Computed values

According to rev-vdW-DF2//r²SCAN+rVV10, the reaction O-H* + WF6 → O-WF5* + HF (first ligand exchange) on a-SiO2 (4.1 OH/nm²) (1.45 nm² cell) (remark: r2SCAN+rVV10 missed its lab check on barriers; one patch of a glass that a learned potential made) has an activation energy, taken as the largest minimum-to-saddle rise of 0.65 eV and a reverse Ea, largest rise from a local minimum to a saddle along the reverse path of 0.46 eV.